DFT results

| crystal | symmetry | system | method | result |
|---|---|---|---|---|
| monoclinic Sc2BiTe | C2/m | - | r²SCAN+SOC | density of states N(E) averaged over approximately EF ± 0.4 eV 0.604 states/eV per atom |
| orthorhombic Y3CuO | Cmcm | neutral copper monovacancy (V_{Cu}), calculated in a cell of 30 atoms | HSEsol | density of states N(E) averaged over approximately EF ± 0.4 eV 0.639 states/eV per atom |
| cubic MgYPt2 | Fm-3m | - | DFT (PBEsol) | density of states N(E) averaged over approximately EF ± 0.4 eV 0.448 states/eV per atom |
| Hf2TiNi4Si4 | Immm | neutral Hf vacancy, 33-atom cell | hybrid DFT (HSE06) | density of states N(E) averaged over approximately EF ± 0.4 eV 0.359 states/eV per atom |
| trigonal TiPt3Si6 | P3m1 | - | DFT (LDA) | density of states N(E) averaged over approximately EF ± 0.4 eV 0.378 states/eV per atom |
| rhombohedral Ca2Rh3As | R-3m | neutral rhodium monovacancy (V_{Rh}), calculated in a cell of 24 atoms | HISS+SOC | density of states N(E) averaged over approximately EF ± 0.4 eV 0.334 states/eV per atom |
| tetragonal Pd5GaP | P4/mmm | - | r²SCAN+D3(BJ)+SOC | density of states N(E) averaged over approximately EF ± 0.4 eV 0.174 states/eV per atom |
| tetragonal Rh2PtNi | P4/mmm | copper substitutional on nickel (Cu_{Ni}), sublattice concentration 1/8 | BEEF-vdW | density of states N(E) averaged over approximately EF ± 0.4 eV 1.417 states/eV per atom; spin polarization around the Fermi energy -23.59 %; total spin magnetic moment of the cell 13.41 μ_B; maximum local spin moment 0.831 μ_B |
| hexagonal BaSi2 | P6/mmm | - | OFR2 | density of states N(E) averaged over approximately EF ± 0.4 eV 0.524 states/eV per atom |
| trigonal Ca3Pd9B2Sn | P-3m1 | cadmium substitutional on calcium (Cd_{Ca}) (12-fold site), sublattice concentration 1/6 | DFT (r2SCAN) | density of states N(E) averaged over approximately EF ± 0.4 eV 0.325 states/eV per atom |
| TaMo2 | Fd-3m | - | BLYP | density of states N(E) averaged over approximately EF ± 0.4 eV 1.023 states/eV per atom |
| tetragonal Ti2Pt2NiCuAl2 | P-4m2 | gallium substitutional on copper (Ga_{Cu}), sublattice concentration 1/4 | BEEF-vdW | density of states N(E) averaged over approximately EF ± 0.4 eV 0.601 states/eV per atom |